First-principles data

YFe$_4$P$_2$ in P4$_2$/mnm, #136 by DFT-r2SCAN -> formation energy -0.65 eV/atom